Computed values

We ran r²SCAN+rVV10 on tetraisopropoxohafnium adsorbed on a full inhibitor layer of acetic acid (bound by AcOH + OH* → C2H3O2* + H2O; 6.7 per nm²), less one molecule per cell, on amorphous HfO₂ surface bearing 6.7 OH groups per nm² (simulation cell cross-section 1.19 nm²) (remark: a better pose may have been missed; crowded by its periodic images; one patch of a glass that a learned potential made) and found that its minimum interatomic distance between Hf of the adsorbed molecule and C of the inhibitor layer is 3.71 Å, its vertical position of the precursor's Hf atom relative to the topmost non-hydrogen atom of the unperturbed layer, positive above is 2.3 Å and its Bader charge of the adsorbate is 0.01 e.